DFT results

Calculations on VMnTb2O8 [I-4m2] with r²SCAN (remark: 4f moments left out; the magnetic order is undecided) yield a largest atom-resolved magnetic moment of 1.45 μ_B, a spontaneous magnetization of 0.15 T and an energy of the lowest non-ferromagnetic order relative to the ferromagnetic state of -2 meV per magnetic atom. With r²SCAN, we obtain for BeYB [P-6m2] a largest atom-resolved magnetic moment of 0.11 μ_B, a spontaneous magnetization of 0.09 T, an absolute DOS spin polarization at E_F of 34 % and an energy of the lowest non-ferromagnetic order relative to the ferromagnetic state of 39 meV per magnetic atom. Calculations on FeTeO3 [Pnma] with r2SCAN+U yield a largest atom-resolved magnetic moment of 3.45 μ_B, a spontaneous magnetization of 0.00 T and an energy of the lowest non-ferromagnetic order relative to the ferromagnetic state of -17 meV per magnetic atom. With revTPSS, we obtain for AlTiMn2 [Fm-3m] a largest atom-resolved magnetic moment of 1.79 μ_B, a spontaneous magnetization of 0.68 T, an absolute DOS spin polarization at E_F of 89 % and an energy of the lowest non-ferromagnetic order relative to the ferromagnetic state of 118 meV per magnetic atom. Calculations on Ga2Sr8O [C2/m] with r2SCAN+rVV10 (remark: the magnetic order is undecided) yield a largest atom-resolved magnetic moment of 0.06 μ_B, a spontaneous magnetization of 0.00 T and an absolute DOS spin polarization at E_F of 2 %. With r2SCAN+U, we obtain for Mn2GeO4 [Pbam] a largest atom-resolved magnetic moment of 4.19 μ_B, a spontaneous magnetization of 0.00 T and an energy of the lowest non-ferromagnetic order relative to the ferromagnetic state of -75 meV per magnetic atom. With r²SCAN, we obtain for PdFe3 [Fm-3m] a largest atom-resolved magnetic moment of 3.17 μ_B, a spontaneous magnetization of 2.08 T, an absolute DOS spin polarization at E_F of 57 % and an energy of the lowest non-ferromagnetic order relative to the ferromagnetic state of 172 meV per magnetic atom. Calculations on Ga4NiCu9Li2S16 [P-42m] with r²SCAN yield a largest atom-resolved magnetic moment of 0.77 μ_B, a spontaneous magnetization of 0.00 T, an absolute DOS spin polarization at E_F of 0.00 % and an energy of the lowest non-ferromagnetic order relative to the ferromagnetic state of -6 meV per magnetic atom.